Simulation summary

We ran r²SCAN+rVV10 on CsHf3Sb2 (P4/mmm, no. 123) and found that its theoretical E_g is 0.00 eV. When the (103) surface of Pt2BeB2 (I4/mmm) is calculated with GGA-PBE, the surface energy σ is 1.07 J/m2.